Computed values

PET-OMat-S (machine-learned potential) predicts that orthorhombic vanadium dioxide (VO2) (No. 62) (remark: doubtful: it relaxed to a cell whose proportions differ from the given one's by over 8%) has a relative total energy (C2/m phase taken as zero) of 18.06 meV per atom. LDA gives calcite-type VBO3 (R-3c) a DOS within ~0.2 eV of E_F of 0.436 states/eV per atom, a spin polarization around the Fermi energy of 100 % and a largest single-site spin moment (m_max) of 1.873 μB. LAK predicts that Hf2TiC2N (P-3m1) has a DOS within ~0.2 eV of E_F of 0.159 states/eV per atom. HSE06@PBE predicts that RbAlSiO4 (P63) (+3% uniaxial strain along [11-20]) has a computed minimum direct band gap of 6.143 eV. GW (G0W0@PBE) gives cubic Cl3PSr3 (No. 221) a computed minimum direct band gap of 2.842 eV. PBEsol predicts that orthorhombic AlAs3GaIn (No. 44) has a D_calc of 4.926 g/cm³, an average nearest-neighbour interatomic distance of 2.491 Å, a length of lattice vector a of 4.101 Å, a lattice constant b of 4.108 Å, a unit-cell parameter c of 17.46 Å and a mean As-site bond distance (CN = 4) of 2.517 Å. PBE predicts that IrCu6Al (R-3m) (-3% biaxial strain in the (0001) plane, other dimensions held) has a computed band gap of 0.00 eV. PBEsol gives orthorhombic NbSi4Zr (No. 38) a D_calc of 5.298 g/cm³, an average nearest-neighbour interatomic distance of 2.541 Å, a length of lattice vector a of 3.625 Å, a lattice constant b of 3.605 Å, a unit-cell parameter c of 14.22 Å and a mean Nb-site bond distance (CN = 10) of 2.709 Å. PBEsol gives Be2Mn (P63/mmc) (+0.8% biaxial strain in the (0001) plane) a length of lattice vector a of 4.159 Å, a unit-cell parameter c of 6.697 Å, a D_calc of 4.831 g/cm³, an average nearest-neighbour interatomic distance of 2.158 Å, a shortest bond length from Mn to its first coordination sphere of 2.391 Å and a d_max from Mn to its first coordination shell of 2.537 Å. In the lab, unstrained Be2Mn (MgZn2 type (C14), P63/mmc) shows a = 4.24, c = 6.924 Å. In the lab, unstrained Be2Mn (P63/mmc) shows a density of 4.494 g/cm³ (X-ray density). PET-OMat-S+D3(BJ) (machine-learned potential) gives a two-dimensional crystal of H2Mg2O3 (both in-plane lattice constants changed by +1.5%) (remark: without LO-TO splitting) an ω_max(Γ) of 3839 1/cm. PBEsol predicts that orthorhombic barium chloride (BaCl2) (No. 62) (remark: without LO-TO splitting) has an ω_max(Γ) of 205 1/cm. GW (G0W0@PBE) gives antifluorite Li2Te (Fm-3m) a computed minimum direct band gap of 4.573 eV. PBE predicts that tetragonal HfN2V (No. 123) (keeping the HfNbN2 lattice) has a magnetic moment of 0.46 μB per atom. PET-OMAD-S (machine-learned potential) gives rhombohedral C2SiTi (No. 160) a cell volume per atom of 11.6 Å3/atom. PBEsol gives monoclinic NbO10Ta3 (No. 6) (ε_biax = +2% in the (001) plane, all other strains zero) a computed band gap of 2.13 eV. PBEsol predicts that monoclinic AlGa2In2P5 (No. 8) has a cell volume per atom of 22.1 Å3/atom.